Formula; Space group; Case; Method; Remark; Result; observed
osmium monosilicide (110) [P2₁3] with a gallium arsenide (110) [F4̄3m] overlayer; -; -; r2SCAN+rVV10; -; "interfacial work of separation 1.79 J m-2; shortest distance across the interface 2.20 Å; potential step due to the interface dipole -0.984 eV"; -
In₃SnTe₄Zr₄; P4̄m2; -; r²SCAN; -; formation energy per atom -0.73 eV atom⁻¹; -
ruthenium aluminide (110) [Pm3̄m]/TiPtSn(110) [F4̄3m]; -; -; r2SCAN+rVV10 with HSE06 band edges; this method failed a lab check: a barrier's change between two metals on one substrate; "Φ_Bn 0.909 eV; Φ_Bp 0.296 eV"; -
lead titanate (100) [P4mm] with a ruthenium(101̄0) [P6₃/mmc] overlayer; -; -; r2SCAN+rVV10; -; "shortest distance across the interface 2.09 Å; potential step due to the interface dipole 0.739 eV"; -
Hf3Zr3TaOs2; I4mm; (001) surface; r²SCAN; -; surface energy per unit area 1.40 J m-2; -
WC; I41md; -; r²SCAN; -; compression modulus 408 GPa; WC (P-6m2): bulk modulus 421 GPa
As₁₀BBe₂Ga₅Si₂; I4̄; -; r²SCAN; -; formation energy per atom -0.31 eV atom⁻¹; -
Pm-3m FeNi3(100) on Fm-3m CaO(100); -; -; r2SCAN+rVV10; this method failed a lab check: work of separation; interfacial work of separation 1.71 J m-2; -
magnesium selenide (100) [Fm3̄m] with a Co₂MnSi(110) [Fm3̄m] overlayer; -; -; r2SCAN+rVV10; this method failed a lab check: work of separation; interfacial work of separation 1.05 J m-2; -
F-43m CdSe(110) on Fm-3m PbS(110), fit 3; -; -; r2SCAN+rVV10 with HSE06 band edges; -; "VBO (CdSe − PbS) -0.741 eV; CBO (CdSe − PbS) 0.206 eV"; -
zirconium(101̄0) [P6₃/mmc]/aluminum nitride (101̄0) [P6₃mc]; -; -; r2SCAN+rVV10 with HSE06 band edges; this method failed a lab check: a barrier's change between two metals on one substrate; "Φ_Bn 2.74 eV; Φ_Bp 2.91 eV"; -
RbYS₂(101̄4) [R3̄m] with a sodium bromide (110) [Fm3̄m] overlayer, lattice match 2; -; -; r2SCAN+rVV10; -; "interfacial work of separation 0.430 J m-2; shortest distance across the interface 2.70 Å; potential step due to the interface dipole -0.0800 eV"; -
ZrTi3Re4; Im-3m; -; GGA-PBEsol; -; formation energy per atom -0.30 eV atom⁻¹; -
magnesium thioaluminate/In2Se3-oct vdW heterojunction; -; -; r2SCAN+rVV10 with HSE06 band edges; "unreliable, as it has next to no gap; this method failed a lab check: barrier for holes"; VBO (In₂Se₃-oct − MgAl₂S₄) -0.550 eV; -
nickel monoaluminide (110) [Pm3̄m]/barium hexafluorotitanate (112̄0) [R3̄m]; -; -; r2SCAN+rVV10 with HSE06 band edges; this method failed a lab check: a barrier's change between two metals on one substrate; "Φ_Bn 0.594 eV; Φ_Bp 6.04 eV"; -
gold(100) [Fm3̄m]/Ag₂GeS₃(110) [Cmc2₁]; -; -; r2SCAN+rVV10 with HSE06 band edges; this method failed a lab check: a barrier's change between two metals on one substrate; "Φ_Bn 0.768 eV; Φ_Bp 0.853 eV"; -
junction between In₀.₁₈₇₅Ga₀.₈₁₂₅As₀.₆₂₅Sb₀.₃₇₅ and AlAsSb (Sb fraction 0.5625), (001) orientation, at the in-plane lattice constant of InP; -; -; HSE06+SOC; -; "CBO (AlAs₀.₄₃₇₅Sb₀.₅₆₂₅ − In₀.₁₈₇₅Ga₀.₈₁₂₅As₀.₆₂₅Sb₀.₃₇₅) 0.589 eV; VBO (In₀.₁₈₇₅Ga₀.₈₁₂₅As₀.₆₂₅Sb₀.₃₇₅ − AlAs₀.₄₃₇₅Sb₀.₅₆₂₅) 0.339 eV; computed band gap E_g of In₀.₁₈₇₅Ga₀.₈₁₂₅As₀.₆₂₅Sb₀.₃₇₅ 0.552 eV; computed band gap E_g of AlAs₀.₄₃₇₅Sb₀.₅₆₂₅ 1.48 eV"; -
zinc silicon nitride (010) [Pna2₁] with a Gd₂BiO₂(101) [I4/mmm] overlayer; -; -; r2SCAN+rVV10; this method failed a lab check: work of separation; interfacial work of separation 1.86 J m-2; -
RbTbS₂(0001) [R3̄m] with a terbium arsenate (100) [I4₁/amd] overlayer; -; -; r2SCAN+rVV10; -; "interfacial work of separation 0.197 J m-2; shortest distance across the interface 2.98 Å; potential step due to the interface dipole 1.36 eV"; -
K₂La₂O₆Zr; Cmcm; -; HSE; -; computed band-gap energy 5.17 eV; -
NZr; P6₃/mmc; -; r²SCAN; -; compression modulus 258 GPa; NZr (Fm-3m): bulk modulus 248 GPa
Hf₉HgPb₂; P4/mmm; -; r²SCAN; -; "ρ_calc 14.15 g/cc; formation energy with respect to competing phases 45 meV atom⁻¹; E_coh per atom 5.34 eV atom⁻¹; DOS(E_F) 0.67 per eV per atom"; -
barium oxide (100) [Fm3̄m] with a sodium oxide (110) [Fm3̄m] overlayer, lattice match 2; -; -; r2SCAN+rVV10; -; "interfacial work of separation 0.494 J m-2; shortest distance across the interface 2.36 Å; potential step due to the interface dipole 0.286 eV"; -
hafnium oxide (110) [Fm3̄m] with a gallium arsenide (110) [F4̄3m] overlayer; -; -; r2SCAN+rVV10; -; "interfacial work of separation 0.773 J m-2; shortest distance across the interface 1.85 Å; potential step due to the interface dipole 1.80 eV"; -